Simulation summary

## SiO2 (amorphous, dried, strained exposed Si, 1.4 free OH/nm²), reaction [C6H6N]* + Ru(tmm)(CO)3 → [C6H6N]Ru(tmm)(CO)2* + CO (Ru(tmm)(CO)3 = tricarbonyl(trimethylenemethane)ruthenium) at a full inhibitor layer of aniline (bound by aniline → C6H6N* + H*; 1.4 per nm²), 1.45 nm² cell, gas at 10 Pa
transition-state theory on ωB97M-V//r²SCAN+rVV10 results
remark: not checked against measurements; an unconfirmed saddle; one patch of a glass that a learned potential made; the slab has a lower form; with estimated vibrations
log10 of the net rate per site in s⁻¹ at 150 °C, ignoring competing reactions: -13.6
log10 of the net rate per site in s⁻¹ at 250 °C, ignoring competing reactions: -11.2
log10 of the net rate per site in s⁻¹ at 350 °C, ignoring competing reactions: -9.6

## cyclo[C(C)CCHC(CC)CHCH](ads) → CCHC(CC)CHCHCC(ads) on Ru(0001)
r²SCAN+rVV10//rev-vdW-DF2 results
remark: not checked against measurements
reaction energy with each species adsorbed separately: -0.18 eV

## HfZrO4 [Pc], C_{O}–Al_{Zr} center, polar orthorhombic phase, Hf and Zr in alternate (001) planes, charge +3, on the O site with 2 Zr at 2.04 to 2.16 Å and 1 Hf at 2.13 Å, atom: Al with 5 O at 1.80 to 2.33 Å, 1 C at 1.96 Å, 1 Hf at 2.89 Å and 1 Zr at 2.89 Å, part of the defect
r²SCAN results
ground-state q_Bader(Al): 2.47 e

## amorphous 3:1:1 indium-gallium-zinc oxide, O atom (bonded to 2 In and 2 Zn; 2.60 Å from the defect) at interstitial H (charge +1; as a hydroxyl; nearest metals In at 2.5 Å, Zn at 2.6 Å, In at 2.8 Å, In at 2.8 Å and Zn at 2.8 Å)
r²SCAN results
remark: not checked against measurements; a learned potential made the glass; includes a lasting rearrangement of the glass; without the cell's charged background, about 0.2 eV higher per unit of positive charge; with the core hole its sign may differ
initial-state chemical shift of the O 1s binding energy from its mean in the defect-free film: 0.17 eV
ΔEB(O 1s, initial state) with respect to the same site in the defect-free cell: 0.10 eV

## gaseous ZnCl(StBu), name: (tert-butanethiolato)chlorozinc
ωB97M-V//ωB97X-D3(BJ) results
energy of the optimised cation relative to the vertically ionised molecule: -0.13 eV

## TiN(111) with a mixed O/OH termination (O:OH = 2:1) filling all sites of the next N layer, C atom (in C7H18NSi, which has no bond to the surface; bonded to 3 H and Si; C-Si 1.87 Å) of reacted trimethyl(pyrrolidino)silane (turned into C7H18NSi (with H from the slab, with no bond to the surface)), coverage 1.08 per nm²
r²SCAN on r²SCAN+rVV10 geometries results
remark: an idealized termination; other products may be lower; a charge-transfer final state, so the main line may lie higher
q_Bader(C) with the core hole (hole charge included): -1.53 e
increase in the adsorbate's Bader electron population with the core hole (an overestimate of the charge transfer): 0.84

## clean α-Al2O3(0001) surface, ordered monolayer of the alcohol C10H5F17O (R-OH → RO* + H*, R = 1H,1H,2H,2H-perfluorodecyl, H* on a surface anion)
rev-vdW-DF2 results
remark: this kind of calculation missed its lab check; at one density or more, a surface atom has sunk, which raises the work function, and another form may be as low
optimal packing density among 2.04, 2.56 and 3.41 (lowest energy per molecule): 2.04 molecules/nm²

## gas-phase electron-impact dissociative ionization e + MoCl3 → MoCl2⁺ + Cl + 2e
B2GP-PLYP-D3(BJ)//ωB97X-D3(BJ) results
remark: not checked against measurements
minimum energy thermochemically required for the reaction at 0 K: 12.55 eV

## HBr/a-InGaZnO4 (coverage 12.0 nm⁻², clean starting surface), 1.16 nm² cell
r²SCAN+rVV10 results
remark: a rebuilt layer, which a real surface needn't reach; one patch of a glass that a learned potential made
number of broken back bonds per cell: 18

## clean cobalt (0001) surface, ordered monolayer of the alkyne C14H26 (R-C≡CH → RCC* + ½ H2, R = dodecyl), 3.81 molecules per nm², 1 per cell
optB88-vdW on rev-vdW-DF2 geometries results
remark: this kind of calculation missed its lab check; such changes were mostly too negative; noisy by about 0.05 eV
Φ_coated − Φ_uncoated: -1.15 eV

## NiSi [Pnma], Ge_{Ni} center, rich limits set by the pure elements or spontaneous vacancies, ignoring other compounds
RPBE on r²SCAN geometries results
remark: not checked against measurements
Ge impurity formation energy in the Ni-rich limit, referenced to bulk Ge: 3.35 eV
Ge impurity formation energy in the Si-rich limit, referenced to bulk Ge: 2.43 eV

## amorphous 3:2:1 indium-gallium-zinc oxide, In atom (neighbours O at 2.06, 2.07, 2.10 and 2.15 Å; H at 1.87 Å; nearest metal In at 3.32 Å; 1.87 Å from the defect) at an O vacancy holding one H (charge -1; as H on metal; the missing O was bonded to 3 In and 1 Ga; nearest metals Ga at 1.6 Å, In at 1.7 Å, In at 2.3 Å, In at 2.5 Å and Ga at 3.7 Å)
r²SCAN results
remark: such values missed their lab check, which had only other elements; a learned potential made the glass; it may ionize in a larger cell; metals trap two of the electrons, and in HSE06 such forms are almost never as stable as charge +1
¹¹⁵In C_Q: 113 MHz
ηQ: 0.75

## the gas-phase dissociation GaH2 → GaH + H
r²SCAN-D4//ωB97X-D3(BJ) results
remark: not checked against measurements
bond dissociation energy at 0 K: 1.84 eV

## monoclinic HfO2 [P21/c], Co_{Hf} center, charge 0, spin 5/2, about C1 symmetry, nucleus: O with 1 Co at 2.06 Å and 3 Hf at 2.12 to 2.22 Å, 2.06 Å from the atom with the most spin
DD-PBE0 on HSE06 geometries results
remark: a lower, rearranged state exists
¹⁷O A_iso: -10.7 MHz
anisotropic ¹⁷O hyperfine coupling constant b (A∥ = a + 2b): -2.99 MHz
e²qQ/h for ¹⁷O: -1.86 MHz
net unpaired spin inside the atomic Voronoi polyhedron: 0.087 electrons

## CH3C(CH)NH2* → CH3C(CH)NH* + H* on Al/Ni-terminated NiAl(110)
optB88-vdW//rev-vdW-DF2 results
remark: the same calculation in rev-vdW-DF2 missed its lab check
activation energy (Ea) relative to the adsorbed reactant state: 0.57 eV

## trimethylaluminium on clean ZrN(100), coverage 0.73 per nm², intact
vdW-DF2 results
remark: the same calculation in r2SCAN+rVV10 missed its lab check; counts from the monomer, though the vapour can be largely dimers
ΔE_ads (negative means binding): -1.64 eV